La-Pd-Sn compound La$_{4}$Pd$_{12}$Sn (Im$\bar{3}$m, No. 229), 119Sn Mössbauer spectroscopy
functional: r2SCAN
tin isomer shift referenced to SnO$_{2}$ or CaSnO$_{3}$: 1.47 mm/s
QS(Sn): 0.00 mm/s

Pd3GaSn (P21/m), 119Sn Mössbauer spectrum
functional: r2SCAN
tin isomer shift referenced to SnO$_{2}$ or CaSnO$_{3}$: 1.81 mm/s
QS(Sn): 1.02 mm/s
V$_{zz}$ at the Sn nucleus: -12.3 ×10²¹ V/m²
η of the EFG at Sn: 0.10

SrSnS2 (P4/mmm), 119Sn Mössbauer spectrum
functional: r2SCAN+rVV10
tin isomer shift referenced to SnO$_{2}$ or CaSnO$_{3}$: 3.82 mm/s
QS(Sn): 0.02 mm/s
V$_{zz}$ at the Sn nucleus: -0.23 ×10²¹ V/m²
η of the EFG at Sn: 0.00

LaAg$_{2}$SnSe$_{4}$ (lanthanum silver tin selenide) (P2/m, No. 10), 119Sn Mössbauer spectroscopy
functional: r2SCAN+rVV10
tin isomer shift referenced to SnO$_{2}$ or CaSnO$_{3}$: 2.86 mm/s
QS(Sn): 0.20 mm/s
V$_{zz}$ at the Sn nucleus: -2.21 ×10²¹ V/m²
η of the EFG at Sn: 0.77

Cs2Ag2SnS4 (P42/mcm), 119Sn Mössbauer spectrum
functional: r2SCAN+rVV10
tin isomer shift referenced to SnO$_{2}$ or CaSnO$_{3}$: 1.26 mm/s
QS(Sn): 0.14 mm/s
V$_{zz}$ at the Sn nucleus: -1.71 ×10²¹ V/m²
η of the EFG at Sn: 0.00

Cu2CdSnSe2S2 (C2), 119Sn Mössbauer spectrum
functional: r2SCAN
tin isomer shift referenced to SnO$_{2}$ or CaSnO$_{3}$: 1.77 mm/s
QS(Sn): 0.16 mm/s
V$_{zz}$ at the Sn nucleus: -1.96 ×10²¹ V/m²
η of the EFG at Sn: 0.13

Ag14AuSn (Amm2), 119Sn Mössbauer spectrum
functional: r2SCAN
tin isomer shift referenced to SnO$_{2}$ or CaSnO$_{3}$: 2.01 mm/s

LaTaSn (P4/nmm), 119Sn Mössbauer spectrum
functional: r2SCAN
tin isomer shift referenced to SnO$_{2}$ or CaSnO$_{3}$: 1.73 mm/s
QS(Sn): 0.07 mm/s
V$_{zz}$ at the Sn nucleus: -0.83 ×10²¹ V/m²
η of the EFG at Sn: 0.00

Y-In-Sn compound YIn$_{2}$Sn (P4/mmm, No. 123), 119Sn Mössbauer spectroscopy
functional: r2SCAN
tin isomer shift referenced to SnO$_{2}$ or CaSnO$_{3}$: 2.36 mm/s
QS(Sn): -1.76 mm/s
V$_{zz}$ at the Sn nucleus: 21.3 ×10²¹ V/m²
η of the EFG at Sn: 0.00

Ca$_{2}$InSnN (calcium indium tin nitride) (P4/mmm, No. 123), 119Sn Mössbauer spectroscopy
functional: r2SCAN
tin isomer shift referenced to SnO$_{2}$ or CaSnO$_{3}$: 2.03 mm/s
QS(Sn): 1.71 mm/s
V$_{zz}$ at the Sn nucleus: -20.6 ×10²¹ V/m²
η of the EFG at Sn: 0.00

GaSnBr3 (R3c), 119Sn Mössbauer spectrum
functional: r2SCAN+rVV10
tin isomer shift referenced to SnO$_{2}$ or CaSnO$_{3}$: 3.83 mm/s
QS(Sn): 0.77 mm/s
V$_{zz}$ at the Sn nucleus: -9.27 ×10²¹ V/m²
η of the EFG at Sn: 0.00

Ba-Sn compound BaSn$_{2}$ (Fd$\bar{3}$m, No. 227), 119Sn Mössbauer spectroscopy
functional: r2SCAN
tin isomer shift referenced to SnO$_{2}$ or CaSnO$_{3}$: 2.43 mm/s
QS(Sn): -1.15 mm/s
V$_{zz}$ at the Sn nucleus: 13.8 ×10²¹ V/m²
η of the EFG at Sn: 0.00

Pd-Au-Sn compound PdAu$_{8}$Sn$_{2}$ (Immm, No. 71), 119Sn Mössbauer spectroscopy
functional: r2SCAN
tin isomer shift referenced to SnO$_{2}$ or CaSnO$_{3}$: 2.37 mm/s
QS(Sn): 0.32 mm/s
V$_{zz}$ at the Sn nucleus: -3.71 ×10²¹ V/m²
η of the EFG at Sn: 0.40

NiSnTe4 (P2/m), 119Sn Mössbauer spectrum
functional: r2SCAN+rVV10
tin isomer shift referenced to SnO$_{2}$ or CaSnO$_{3}$: 2.25 mm/s
QS(Sn): 0.28 mm/s
V$_{zz}$ at the Sn nucleus: -3.28 ×10²¹ V/m²
η of the EFG at Sn: 0.42

Ca-Rh-Sn compound Ca$_{4}$Rh$_{7}$Sn$_{6}$ (Im$\bar{3}$m, No. 229), 119Sn Mössbauer spectroscopy
functional: r2SCAN
tin isomer shift referenced to SnO$_{2}$ or CaSnO$_{3}$: 1.79 mm/s
QS(Sn): -0.37 mm/s
V$_{zz}$ at the Sn nucleus: 4.44 ×10²¹ V/m²
η of the EFG at Sn: 0.00

SnAs$_{4}$Te$_{7}$ (P$\bar{3}$m1, No. 164), 119Sn Mössbauer spectroscopy
functional: r2SCAN+rVV10
tin isomer shift referenced to SnO$_{2}$ or CaSnO$_{3}$: 3.32 mm/s
QS(Sn): -0.03 mm/s
V$_{zz}$ at the Sn nucleus: 0.30 ×10²¹ V/m²
η of the EFG at Sn: 0.00

Mn-Pd-Sn compound MnPd$_{4}$Sn (C2/m, No. 12), 119Sn Mössbauer spectroscopy
functional: r2SCAN
tin isomer shift referenced to SnO$_{2}$ or CaSnO$_{3}$: 1.42 mm/s
QS(Sn): 0.32 mm/s
V$_{zz}$ at the Sn nucleus: -3.48 ×10²¹ V/m²
η of the EFG at Sn: 0.78

Ti-Ta-Sn compound Ti$_{5}$TaSn$_{2}$ (P$\bar{4}$m2, No. 115), 119Sn Mössbauer spectroscopy
functional: r2SCAN
tin isomer shift referenced to SnO$_{2}$ or CaSnO$_{3}$: 1.46 mm/s
QS(Sn): -0.08 mm/s
V$_{zz}$ at the Sn nucleus: 0.87 ×10²¹ V/m²
η of the EFG at Sn: 0.72

La-Rh-Pt-Sn compound La$_{3}$Rh$_{2}$PtSn$_{3}$ (P$\bar{6}$2m, No. 189), 119Sn Mössbauer spectroscopy
functional: r2SCAN
tin isomer shift referenced to SnO$_{2}$ or CaSnO$_{3}$: 1.83 mm/s
QS(Sn): -0.83 mm/s
V$_{zz}$ at the Sn nucleus: 9.40 ×10²¹ V/m²
η of the EFG at Sn: 0.62

Cs$_{2}$Sn$_{2}$Ge$_{2}$O$_{7}$ (P$\bar{3}$m1, No. 164), 119Sn Mössbauer spectroscopy
functional: r2SCAN
tin isomer shift referenced to SnO$_{2}$ or CaSnO$_{3}$: 2.59 mm/s
QS(Sn): 1.91 mm/s
V$_{zz}$ at the Sn nucleus: -23.0 ×10²¹ V/m²
η of the EFG at Sn: 0.00

C8H16O6S4Sn (C2/c), 119Sn Mössbauer spectrum
functional: r2SCAN+rVV10
tin isomer shift referenced to SnO$_{2}$ or CaSnO$_{3}$: 0.71 mm/s
QS(Sn): -1.42 mm/s
V$_{zz}$ at the Sn nucleus: 15.6 ×10²¹ V/m²
η of the EFG at Sn: 0.78

BaAgAlSn2 (I-4m2), 119Sn Mössbauer spectrum
functional: r2SCAN
tin isomer shift referenced to SnO$_{2}$ or CaSnO$_{3}$: 1.89 mm/s
QS(Sn): 1.08 mm/s
V$_{zz}$ at the Sn nucleus: 11.4 ×10²¹ V/m²
η of the EFG at Sn: 0.98

Ag3SnBr2F6 (C2/m), 119Sn Mössbauer spectrum
functional: r2SCAN
tin isomer shift referenced to SnO$_{2}$ or CaSnO$_{3}$: -0.20 mm/s
QS(Sn): -0.37 mm/s
V$_{zz}$ at the Sn nucleus: 4.16 ×10²¹ V/m²
η of the EFG at Sn: 0.61

Ca-La-Mg-Sn compound CaLaMgSn (F$\bar{4}$3m, No. 216), 119Sn Mössbauer spectroscopy
functional: r2SCAN
tin isomer shift referenced to SnO$_{2}$ or CaSnO$_{3}$: 1.97 mm/s
QS(Sn): 0.00 mm/s

Ba-Sn compound Ba$_{5}$Sn$_{2}$ (Ibam, No. 72), 119Sn Mössbauer spectroscopy
functional: r2SCAN
tin isomer shift referenced to SnO$_{2}$ or CaSnO$_{3}$: 1.90 mm/s
QS(Sn): 0.24 mm/s
V$_{zz}$ at the Sn nucleus: -2.94 ×10²¹ V/m²
η of the EFG at Sn: 0.02

AuSnTe$_{3}$ (gold tin telluride) (P$\bar{1}$, No. 2), 119Sn Mössbauer spectroscopy
functional: r2SCAN+rVV10
tin isomer shift referenced to SnO$_{2}$ or CaSnO$_{3}$: 3.33 mm/s
QS(Sn): 0.87 mm/s
V$_{zz}$ at the Sn nucleus: -10.3 ×10²¹ V/m²
η of the EFG at Sn: 0.40

Ni9SnGe2 (P4/mmm), 119Sn Mössbauer spectrum
functional: r2SCAN
tin isomer shift referenced to SnO$_{2}$ or CaSnO$_{3}$: 1.43 mm/s
QS(Sn): -0.17 mm/s
V$_{zz}$ at the Sn nucleus: 2.05 ×10²¹ V/m²
η of the EFG at Sn: 0.00

Ba$_{3}$SnBr$_{2}$ (barium tin bromide) (Immm, No. 71), 119Sn Mössbauer spectroscopy
functional: r2SCAN+rVV10
tin isomer shift referenced to SnO$_{2}$ or CaSnO$_{3}$: 1.99 mm/s
QS(Sn): 0.37 mm/s
V$_{zz}$ at the Sn nucleus: -4.17 ×10²¹ V/m²
η of the EFG at Sn: 0.61

Ba-Sn-Bi compound BaSn$_{2}$Bi (Cmcm, No. 63), 119Sn Mössbauer spectroscopy
functional: r2SCAN+rVV10
tin isomer shift referenced to SnO$_{2}$ or CaSnO$_{3}$: 2.43 mm/s
QS(Sn): -0.58 mm/s
V$_{zz}$ at the Sn nucleus: 6.73 ×10²¹ V/m²
η of the EFG at Sn: 0.50

SnGe2Se2S (Cmc21), 119Sn Mössbauer spectrum
functional: r2SCAN+rVV10
tin isomer shift referenced to SnO$_{2}$ or CaSnO$_{3}$: 3.29 mm/s
QS(Sn): -0.99 mm/s
V$_{zz}$ at the Sn nucleus: 11.4 ×10²¹ V/m²
η of the EFG at Sn: 0.51

Zr-Ti-Sn compound ZrTi$_{5}$Sn$_{3}$ (P6$_{3}$/mcm, No. 193), 119Sn Mössbauer spectroscopy
functional: r2SCAN
tin isomer shift referenced to SnO$_{2}$ or CaSnO$_{3}$: 1.60 mm/s

La-Rh-Ga-Sn compound La$_{2}$RhGa$_{4}$Sn$_{2}$ (I4/mmm, No. 139), 119Sn Mössbauer spectroscopy
functional: r2SCAN
tin isomer shift referenced to SnO$_{2}$ or CaSnO$_{3}$: 1.94 mm/s
QS(Sn): -0.01 mm/s